DFT results

The reaction Al* + NMe3(g) → Al(NMe3)* at the added Al atom (originally bonded to 5 F) on α-AlF3(01-12) with one added AlF3 unit (1.92 nm² cell) was studied in ωB97M-V//r2SCAN+rVV10 (remark: not checked against measurements; a state may be metastable), where its ΔE_rxn for the ligand-uptake step equals -1.27 eV.
The reaction Sn* + NH3(g) → Sn(NH3)* at a top Sn atom (originally bonded to 6 F) on SnF₄ (001) (1.65 nm² surface cell) was studied in r2SCAN+rVV10 (remark: not checked against measurements), where its ΔE_rxn for the ligand-uptake step equals -1.49 eV.
The reaction Zr(HCOO)3* + F* + HCOOH(g) → Zr(HCOO)4* + HF(g) at a top Zr atom (originally bonded to 6 F) on β-ZrF4(100) (1.54 nm² cell) was studied in HSE06-D3(BJ)//r2SCAN+rVV10 (remark: not checked against measurements; a state may be metastable), where its ΔE_rxn for the ligand-uptake step equals 0.78 eV.
Within RPBE//r2SCAN+rVV10, the reaction Ga* + F* + Al(CH3)3(g) → Ga(CH3)* + AlF(CH3)2(g) at a top Ga atom (originally bonded to 5 F) on amorphous GaF3 (1.39 nm² cell) (remark: not checked against measurements; one site of one small amorphous model) is found to have a ΔE_rxn for the ligand-uptake step of -1.75 eV.
The reaction Ga(acac)* + F* + Hacac(g) → Ga(acac)2* + HF(g) at a top Ga atom (originally bonded to 3 F and 2 O) on fluorinated β-Ga2O3(010), with 11.6 F per nm² (1.37 nm² cell) was studied in rev-vdW-DF2//r2SCAN+rVV10 (remark: not checked against measurements; a state may be metastable; the surface is metastable, as it has a lower form), where its ΔE_rxn for the ligand-uptake step equals -0.05 eV.
The reaction Zn* + F* + H2(g) → ZnH* + HF(g) at a top Zn atom (originally bonded to 5 F) on ZnF₂ (110) (1.65 nm² surface cell) was studied in r2SCAN+rVV10 (remark: not checked against measurements; a state may be metastable), where its ΔE_rxn for the ligand-uptake step equals 1.38 eV.
Within RPBE//r2SCAN+rVV10, the reaction Hf* + F* + H2(g) → HfH* + HF(g) at a top Hf atom (originally bonded to 6 F) on HfF₄ (100) (1.52 nm² surface cell) (remark: not checked against measurements) is found to have a ΔE_rxn for the ligand-uptake step of 1.94 eV.
Within r2SCAN+rVV10, the reaction Al(acac)2* + F* + Hacac(g) → Al(acac)3* + HF(g) at a top Al atom (originally bonded to 3 F and 3 O) on fluorinated α-Al₂O₃ (0001) surface with an F coverage of 10.2 nm⁻² (reconstructed surface, 1.37 nm² cell) (remark: not checked against measurements; a state may be metastable; crowded by its periodic images; the starting site has a lower form; the surface has many rebuilt forms, and lower ones may exist) is found to have a ΔE_rxn for the ligand-uptake step of 0.17 eV.
The reaction La(Me2amd)* + F* + H(Me2amd)(g) → La(Me2amd)2* + HF(g) (Me2amd = N,N'-dimethylacetamidinate) at a top La atom (originally bonded to 9 F) on LaF₃ (0001) (1.33 nm² surface cell) was studied in HSE06-D3(BJ)//r2SCAN+rVV10 (remark: not checked against measurements; a state may be metastable), where its ΔE_rxn for the ligand-uptake step equals 0.64 eV.
Within ωB97M-V//r2SCAN+rVV10, the reaction Zn(OH)* + F* + H2O(g) → Zn(OH)2* + HF(g) at a top Zn atom (originally bonded to 4 F and 1 O) on fluorinated wurtzite ZnO (101̄0) surface with an F coverage of 11.9 nm⁻² (1.34 nm² surface cell) (remark: not checked against measurements; the surface is metastable, as it has a lower form) is found to have a ΔE_rxn for the ligand-uptake step of 0.08 eV.
Within HSE06-D3(BJ)//r2SCAN+rVV10, the reaction Sc(CH3)2* + F* + Al(CH3)3(g) → Sc(CH3)3* + AlF(CH3)2(g) at a top Sc atom (originally bonded to 5 F) on ScF3(100) at its fivefold site (1.62 nm² cell) (remark: not checked against measurements) is found to have a ΔE_rxn for the ligand-uptake step of 0.73 eV.
The reaction Li* + F* + SiI4(g) → LiI* + SiFI3(g) at a top Li atom (originally bonded to 5 F) on LiF (100) (1.18 nm² surface cell) was studied in r2SCAN+rVV10 (remark: not checked against measurements), where its ΔE_rxn for the ligand-uptake step equals -0.09 eV.
The reaction Hf* + F* + CH3OH(g) → Hf(OCH3)* + HF(g) at a top Hf atom (originally bonded to 5 F and 1 O) on amorphous HfO₂ with 6.7 F/nm² (1.19 nm² surface cell) was studied in rev-vdW-DF2//r2SCAN+rVV10 (remark: not checked against measurements; one patch of a glass that a learned potential made; the surface is metastable, as it has a lower form), where its ΔE_rxn for the ligand-uptake step equals 0.01 eV.
Within HSE06-D3(BJ)//r2SCAN+rVV10, the reaction Zr* + F* + Hhfac(g) → Zr(hfac)* + HF(g) at the added Zr atom (originally bonded to 6 F) on β-ZrF4(100) with one added ZrF4 unit (1.54 nm² cell) (remark: not checked against measurements) is found to have a ΔE_rxn for the ligand-uptake step of -0.52 eV.
Within RPBE//r2SCAN+rVV10, the reaction InCl3(PEt3)* + PEt3(g) → InCl3(PEt3)2* at a top In atom (originally bonded to 5 O) on clean bixbyite In₂O₃(111) (1.78 nm² surface cell) (remark: not checked against measurements; a state may be metastable) is found to have a ΔE_rxn for the ligand-uptake step of 0.59 eV.
The reaction Mg(OCH3)* + Cl* + CH3OH(g) → Mg(OCH3)2* + HCl(g) at a top Mg atom (originally bonded to 5 Cl) on MgCl₂ (101̄4) (1.56 nm² surface cell) was studied in rev-vdW-DF2//r2SCAN+rVV10 (remark: not checked against measurements), where its ΔE_rxn for the ligand-uptake step equals 0.23 eV.